HSE06 hybrid DFT predicts that KBaBi (P6̄2m, hexagonal) has a computed bandgap energy of 0.5 eV.

r2SCAN meta-GGA gives VMo₄GeB₂ (I4/mcm, tetragonal) a rigidity modulus of 151 GPa and an elastic modulus (E) of 381 GPa.

r2SCAN+rVV10 predicts that KMgBe3N3 (P-31m) has a K0 of 108 GPa.

DD-r2SCANH with spin-orbit coupling predicts that LuSbO₄ (C2/c, monoclinic) has a computed bandgap energy of 5.0 eV.

r2SCAN meta-GGA gives LaAu2Sn (P63/mmc) a formation energy of -0.8 eV per atom.

r2SCAN meta-GGA predicts that ScIn (P4/mmm, tetragonal) has a computed bandgap energy of 0.0 eV.

r2SCAN+rVV10 gives K₂Mg₂AsP (P4/nmm, tetragonal) a calculated density of 2.53 g/cm3, a formation energy ΔEcp relative to the most competing phases of 2 meV per atom and an E_coh of 2.85 eV per atom.

r2SCAN meta-GGA gives ZrRuGe (P4/nmm, tetragonal) a calculated density of 8.29 g/cm3, a formation energy ΔEcp relative to the most competing phases of 134 meV per atom, an E_coh of 6.01 eV per atom and a Fermi-level density of states of 0.35 per eV per atom.